Computed values

| Formula | Symmetry | Case | Theory | Remark | Result |
|---|---|---|---|---|---|
| AlN | P63mc | slip by 1/3[-12-10] on (10-10), between atomic planes 1.82 Å apart, under 3% tensile strain along the plane's normal, counting the work against that constant stress | DFT (r2SCAN) | - | magnitude of the slip vector 3.107 Å |
| amorphous Ga-Zn-O with Ga:Zn = 1:5 | - | Zn atom (neighbours O at 1.92, 1.98, 2.03 and 2.05 Å; nearest metal Zn at 2.85 Å; 4.3 Å from the defect) at an O vacancy (charge +1; the missing O was bonded to 2 Ga and 1 Zn; nearest metals Ga at 1.6 Å, Zn at 2.0 Å, Ga at 2.9 Å, Zn at 3.0 Å and Ga at 3.4 Å) | HSE06 on r2SCAN geometries | not checked against measurements; a learned potential made the glass; the isotropic part lacks core polarization; this form is never the stable one in HSE06 | ⁶⁷Zn isotropic hf coupling 9.4 MHz; smallest-magnitude principal value of the ⁶⁷Zn hyperfine tensor 8.9 MHz; intermediate-magnitude principal value of the ⁶⁷Zn hyperfine tensor 9.0 MHz; largest-magnitude principal value of the ⁶⁷Zn hyperfine tensor 10.4 MHz |
| clean (001) surface of GaAs in the c(4×4)β structure | - | reaction HCl(g) → Cl* + H* (dissociative adsorption) at the two atoms of one dimer (bare As and bare As), middle dimer in its block, cell area 1.28 nm² | HSE06-D3(BJ)//r2SCAN+rVV10 | not checked against measurements | pre-reaction adsorption energy, negative when bound -0.24 eV; reaction energy from separated reactants to product 0.53 eV |
| uncovered (0001) face of ruthenium | - | S atom (in C4H4S; bonded to C, and to 2 Ru of the surface) of reacted thiophene (rearranged), 0.99 nm⁻² coverage | r2SCAN on r2SCAN+rVV10 geometries | other products may be lower | ground-state Bader charge of S -0.14 e; Bader charge on S in the core-hole state, including the charge of the hole -0.23 e; Bader electron gain ΔN of the adsorbate in response to core ionization (overestimates the transferred charge) 0.91 |
| indium gallium zinc oxide | P2/m | Hf-F pair (Hf_In–Fᵢ), Ga and Zn ordered in rows, charge 0, on the In site with 6 O at 2.17 to 2.23 Å, atom: Hf with 7 O at 2.12 to 2.31 Å and 1 F at 2.20 Å, part of the defect | r2SCAN ΔSCF | such values missed their lab check, which had only other elements; the frozen core may make Hf's shifts 10 to 20% too large | Hf 4f core-level shift with respect to Hf_Ga in the +1 charge state 0.13 eV; initial-state contribution to the Hf 4f core-level shift relative to substitutional Hf on the Ga site in charge state +1 0.23 eV; final-state contribution to the Hf 4f core-level shift relative to Hf on the Ga site in charge state +1 -0.10 eV |
| bcc-Mo asymmetric 52.2° Σ75 (3 4̄ 0)/(2 1̄1 10) grain boundary with S impurities | - | lowest-energy configuration found, 1.34 solute atoms/nm² | LAK + Landauer transport | the same calculation in r2SCAN missed its lab check on pure metals' clean boundaries | impurity-induced excess boundary resistance (resistance × area) 0.069 fΩ m²; RA 1.07 fΩ m²; mean electron reflectivity seen from the (3 4̄ 0) grain 55.2 %; mean electron reflectivity seen from the (2 1̄1 10) grain 54.5 %; Landauer G/A 0.5133 ×10¹⁵ S/m² |
| a-InGaZnO (In:Ga:Zn = 4:2:3) | - | Ga atom (neighbours O at 1.85, 1.85 and 1.89 Å; H at 1.60 Å; nearest metal Zn at 2.89 Å; 1.6 Å from the defect) at interstitial H (charge -1; as H on metal; nearest metals Ga at 1.6 Å, Zn at 2.0 Å, In at 2.7 Å, Zn at 3.0 Å and Zn at 3.3 Å) | LAK on r2SCAN geometries | such values missed their lab check; a learned potential made the glass; usually not the lowest form at this charge; the sign means little, as η is near 1 | ⁷¹Ga quadrupole coupling C_Q (eQV_zz/h) 26.6 MHz; EFG asymmetry parameter η 0.92 |
| reaction Ti(N(CH3)2)2Cl2(g) + 11/3 Al(CH3)3(g) + 9/2 H2(g) → Al3Ti(s) + 2/3 AlCl3(g) + 2 CH3NCH2(g) + 11 CH4(g) | - | - | ωB97M(2) with measured sublimation enthalpies and rev-vdW-DF2's formation energy of the solid | the same calculation in ωB97M-V missed its lab check | ΔHr at 298 K -4.52 eV |
| amorphous SiO₂ with 4.1 OH/nm² | - | SiHCl3 adsorbed, 1.45 nm² supercell | transition-state theory on ωB97M-V//r2SCAN+rVV10 | not checked against measurements; one patch of a glass that a learned potential made; the slab has a lower form | Arrhenius activation energy for molecular desorption (250 °C) 0.56 eV; decadic logarithm of the molecular desorption rate constant in s⁻¹ at 150 °C 9.3; decadic logarithm of the molecular desorption rate constant in s⁻¹ at 250 °C 10.6; decadic logarithm of the molecular desorption rate constant in s⁻¹ at 350 °C 11.4; decadic logarithm of the molecular desorption rate constant in s⁻¹ at 450 °C 12.0 |
| reaction of In(OH)₂(H₂O)–OIn(OH)₂(H₂O) (model compound for In₂O₃) with HF and the H₃O⁺ ion that cleaves the In–O linkage in water | - | 3 more waters included explicitly, 1 mol dm⁻³ etchant with its components already associated, metal first takes up the new ligand | LC-ωPBE-D3(BJ)/SMD//B3LYP-D4 | this method missed its lab check; the change with temperature is unreliable; the metal has fewer neighbors than in many solids, so may react far more easily than its film; the metal may hold too few waters; ωB97M-V's barriers on metals are below measured ones; forms with a further bridge, which can be much lower, were left out | log10 of the Eyring rate constant per bond (s⁻¹) at 80 °C and 1 M preassociated etchant 3.4 |
| SiI₃CH₃ adsorbed on the Si-terminated TaSi₂(101̄2) surface | - | - | rev-vdW-DF2 | - | zero-point energy change on adsorption (ΔZPE) 0.01 eV; net Bader charge of the adsorbate 0.03 e; ΔΦ (after minus before adsorption) at one adsorbate per 1.53 nm² -0.90 eV; ω_max of the adsorbate (harmonic) 3037 cm^-1 |
| a vacancy of Pt beside a vacancy of Se in free-standing monolayer 1T-PtSe2 | - | - | rev-vdW-DF2 | - | stable defect charge q (EF = midgap) 0.00 e |
| 3C-SiC | F-43m | interstitial Fe, neutral, 2 unpaired electrons | DFT (r2SCAN) | - | smallest eigenvalue of the on-site force-constant matrix of Fe 16.4 eV/Å²; intermediate principal on-site spring constant k_mid of iron 22.6 eV/Å²; largest eigenvalue of the on-site force-constant matrix of Fe 22.6 eV/Å² |
| gas-phase electron-impact dissociative ionization Ru(C₂H₄)(CO) + e⁻ → C₂H₄⁺ + Ru(CO) + 2e⁻ | - | - | ωB97M-V//ωB97X-D3(BJ) | not checked against measurements; unsure, as CCSD(T) disagrees; a ground state's spin is unsure | thermodynamic threshold energy at 0 K 11.54 eV |
| oxygen vacancy in amorphous gallium–zinc oxide (Ga:Zn atomic ratio 1:1) | - | 162-atom supercell, sample 7 | r2SCAN + transition-state theory | a learned potential made the glass; not checked against measurements | common logarithm of the defect's diffusion coefficient in cm² s⁻¹, charge state +2, 100 °C -22.6; common logarithm of the defect's diffusion coefficient in cm² s⁻¹, charge state +2, 200 °C -18.1; common logarithm of the defect's diffusion coefficient in cm² s⁻¹, charge state +2, 300 °C -15.2; common logarithm of the defect's diffusion coefficient in cm² s⁻¹, charge state +2, 400 °C -13.2 |
| clean TiN(100) surface | - | H2 adsorbed on a full inhibitor layer of pyridine (bound by pyridine → C5H4N* + ½ H2; 4.5 per nm²), 1.78 nm² supercell | r2SCAN+rVV10 | - | shortest adsorbate–surface H–Ti distance (H of the adsorbate, Ti of the surface) 2.16 Å; Bader net charge of the adsorbate -0.03 e |
| SiCl₃CH₂CHCH₂(ads) → CH₂CHCH₂(ads) + SiCl₃(ads) on mixed-terminated (Co/Si) CoSi₂(110) | - | - | harmonic transition-state theory on rev-vdW-DF2 | this method missed its lab check on barriers; only an estimate, as no saddle converged | log10(k1/s⁻¹), forward step, T = 200 °C 1.7; log10(k1/s⁻¹), forward step, T = 300 °C 3.6; log10(k1/s⁻¹), forward step, T = 400 °C 5.0; log10 kb (s⁻¹ per site, unit coverages) at 300 °C -0.4; reactive sticking coefficient at 300 °C (log10) -4.0 |
| the gas-phase reaction Ta(NtBu)H(NEt2)2 → Ta(NtBu)(NEt2) + HNEt2 | - | - | r2SCAN-D4//PBE0-D3(BJ) | not checked against measurements; the saddle lies below the separated products | enthalpy of activation at 298 K (one step) 239.1 kJ/mol |
| amorphous Al₂O₃ with 7.2 OH/nm² | - | reaction [C6H6N]* + MoO2Br2 → Br* + [C6H6N]MoO2Br at a full inhibitor layer of aniline (bound by aniline + OH* → C6H6N* + H2O; 4.5 per nm²), 1.11 nm² supercell | r2SCAN+rVV10 | not checked against measurements; from a constrained structure, not a true saddle; one patch of a glass that a learned potential made; the slab has a lower form; the top may be a constrained point on the way into the layer | saddle-point energy relative to the isolated reactants 1.09 eV |
| elementary step SiCl₄* + * → SiCl₃* + Cl* on Cu(111) | - | - | optB88-vdW//rev-vdW-DF2 | the same calculation in rev-vdW-DF2 missed its lab check | forward activation barrier from the adsorbed reactant 0.84 eV; saddle-point energy with respect to the gaseous reactant 0.33 eV |
| rock salt GaN with Mg on 4.17% of the cation sites and Nb on 2.08% of the cation sites | - | stress-free, one quasi-random Ga45Mg2NbN48 cell | r2SCAN+rVV10 | this method missed its lab check | ΔE vs. wurtzite (B4) 793.4 meV per formula unit |
| gas-phase electron-impact dissociative ionization e + MoOCl → MoCl⁺ + O + 2e | - | - | B2GP-PLYP-D3(BJ)//ωB97X-D3(BJ) | not checked against measurements | thermodynamic threshold energy at 0 K 14.44 eV |
| the gas-phase reaction TiCp2Me2 + H2 → TiCp2HMe + CH4 | - | - | r2SCAN-D4//PBE0-D3(BJ) | not checked against measurements | 298 K reaction enthalpy -43.3 kJ/mol |
| SiIN(C(CH₃)(NCH₃))(CH₃)* → SiN(C(CH₃)(NCH₃))(CH₃)* + I* on the Ni-terminated δ-Ni₂Si(100) surface (b < a < c) | - | - | harmonic transition-state theory on rev-vdW-DF2 | this method missed its lab check on barriers; the surface itself rearranges | log10 kb (s⁻¹ per site, unit coverages) at 300 °C 6.6 |